Simulation summary

| crystal | functional | remark | segregation energy of the defect from the TaN lattice interior (negative = trapped at the boundary) [eV] |
|---|---|---|---|
| diffusion of the pair of substitutional O and a vacancy on N sites along the (10-13) twin boundary in WC-type TaN | r2SCAN | not checked against measurements | -4.23 |